crystal	space group	system	theory	result
Mg3IrCu2	#164	nickel substitutional on copper (site 3 of 3), 1 in every 12 substituted	optB88-vdW	density of states within about 0.4 eV of the Fermi energy 0.346 states/eV per atom
Hf6TiC7	#166	neutral carbon vacancy defect (site 1 of 4), periodic cell with 42 atoms	r2SCAN-L	density of states within about 0.4 eV of the Fermi energy 0.164 states/eV per atom
Mn2Ga2Ge	#164	neutral germanium on the manganese site, periodic cell with 30 atoms	r2SCAN meta-GGA	density of states within about 0.4 eV of the Fermi energy 0.447 states/eV per atom; spin polarization near the Fermi level -27.50 %; total spin moment per cell 26.17 μ_B; max. atomic spin moment ms 2.959 μ_B
CaScCu2Ga2	#164	neutral copper vacancy defect, periodic cell with 36 atoms	DFT-LDA	density of states within about 0.4 eV of the Fermi energy 0.550 states/eV per atom
Zr5InPb3	P63/mcm	Sc substituting for Zr (7-fold site), 1 in 20	r2SCAN meta-GGA	density of states within about 0.4 eV of the Fermi energy 0.669 states/eV per atom
V4SnC2Se	#187	silicon substitutional on carbon, 1 in every 8 substituted	HSE12	density of states within about 0.4 eV of the Fermi energy 0.280 states/eV per atom
Nb3Au2	I4/mmm	Cu substituting for Au, 1 in 10	r2SCAN+SOC	density of states within about 0.4 eV of the Fermi energy 0.619 states/eV per atom
YAu2Al4Si	#129	neutral silicon on the gold site (5-fold site), periodic cell with 32 atoms	r2SCAN+SOC	density of states within about 0.4 eV of the Fermi energy 0.264 states/eV per atom
Ni6AlTe2	#8	-	GAM	density of states within about 0.4 eV of the Fermi energy 0.750 states/eV per atom
Pt4Cu5Al	#2	lithium substitutional on copper (next to 2 Al, 6 Cu and 4 Pt), 1 in every 15 substituted	HSE06 hybrid DFT	density of states within about 0.4 eV of the Fermi energy 0.225 states/eV per atom
WZnAl2	#139	-	DFT (PBEsol)	density of states within about 0.4 eV of the Fermi energy 0.104 states/eV per atom
Sc3O	#167	lutetium substitutional on scandium, 1 in every 24 substituted	TM	density of states within about 0.4 eV of the Fermi energy 1.088 states/eV per atom
Ti2Ta2AlC3	P3m1	-	rSCAN	density of states within about 0.4 eV of the Fermi energy 0.276 states/eV per atom
LaAuSi	#186	-	HISS	density of states within about 0.4 eV of the Fermi energy 0.332 states/eV per atom
L12 PtCu3	-	-	r2SCAN meta-GGA	density of states within about 0.4 eV of the Fermi energy 0.469 states/eV per atom
Zr3Pd4	#148	lithium substitutional on palladium (site 2 of 3), 1 in every 16 substituted	BEEF-vdW	density of states within about 0.4 eV of the Fermi energy 0.882 states/eV per atom
Hf4C2AsTe	P-6m2	Zr substituting for Hf (site 1 of 2), 1 in 16	DFT-LDA	density of states within about 0.4 eV of the Fermi energy 0.342 states/eV per atom
CaNi3Si2	#191	neutral nickel on the silicon site, periodic cell with 36 atoms	HSE06 hybrid DFT	density of states within about 0.4 eV of the Fermi energy 0.395 states/eV per atom
Nb6MnAl	Pm-3	-	HSE06 hybrid DFT	density of states within about 0.4 eV of the Fermi energy 0.483 states/eV per atom
ordered Si0.5Ge0.25Sn0.25	#166	indium substitutional on silicon (next to 1 Si and 3 Sn), 1 in every 16 substituted	HSE06 hybrid DFT	density of states within about 0.4 eV of the Fermi energy 0.072 states/eV per atom
W2TiMoSe8	#25	bismuth substitutional on selenium (next to 1 Mo and 2 W), 1 in every 16 substituted	rev-vdW-DF2	density of states within about 0.4 eV of the Fermi energy 0.481 states/eV per atom
Co2AuSn	Pmmm	Fe substituting for Co (site 1 of 2), under +1% of biaxial strain in the (100) plane ({110} on the underlying tetragonal axes), 1 in 16	DFT (PBEsol)	density of states within about 0.4 eV of the Fermi energy 1.056 states/eV per atom; spin polarization near the Fermi level -45.81 %; total spin moment per cell 10.9 μ_B; max. atomic spin moment ms 2.404 μ_B
CoMnO3	R-3	neutral Li interstitial, 40-atom cell	DFT (PBEsol)	density of states within about 0.4 eV of the Fermi energy 0.506 states/eV per atom; spin polarization near the Fermi level 77.40 %; total spin moment per cell 1 μ_B; max. atomic spin moment ms 2.365 μ_B
SrNi4Cu8	#12	-	r2SCAN meta-GGA	density of states within about 0.4 eV of the Fermi energy 0.576 states/eV per atom
Ta6Nb2CN3	P2/m	neutral Ta vacancy (site 2 of 3), 24-atom cell	HSE06 hybrid DFT	density of states within about 0.4 eV of the Fermi energy 0.329 states/eV per atom
Hf6PdIn2	#189	-	HSE06 hybrid DFT	density of states within about 0.4 eV of the Fermi energy 0.649 states/eV per atom
NbRh	#123	palladium substitutional on rhodium, with 25% palladium	PBEsol+SOC	density of states within about 0.4 eV of the Fermi energy 0.835 states/eV per atom
tetragonal SrCuO2	-	lanthanum substitutional on strontium, 1 in every 8 substituted	r2SCAN+D4+SOC	density of states within about 0.4 eV of the Fermi energy 0.166 states/eV per atom
ScRuGa5	#123	neutral oxygen interstitial defect, periodic cell with 28 atoms	HSE06 hybrid DFT	density of states within about 0.4 eV of the Fermi energy 0.284 states/eV per atom
Pd2AuBi4	#166	neutral palladium on the gold site, periodic cell with 28 atoms	r2SCAN+D3(BJ)	density of states within about 0.4 eV of the Fermi energy 0.427 states/eV per atom
Ag5Pb2O6	#162	cadmium substitutional on silver (3-fold site), 1 in every 10 substituted	DFT (PBEsol)	density of states within about 0.4 eV of the Fermi energy 0.157 states/eV per atom
Zr5Te4	#87	magnesium substitutional on zirconium (7-fold site), 1 in every 15 substituted	DFT (PBEsol)	density of states within about 0.4 eV of the Fermi energy 0.655 states/eV per atom